DFT results

| crystal | symmetry | case | theory | result |
|---|---|---|---|---|
| LiTaO3 | R3c | V migration by the interstitial mechanism, rhombohedral, charge +2, unpaired electrons: 3 | r²SCAN | 3D migration energy barrier E_m 2.56 eV |
| Fe5Ga(1 1 0) surface | #65 | top layer Ga, then Fe | r²SCAN | E_vac − E_F 4.52 eV |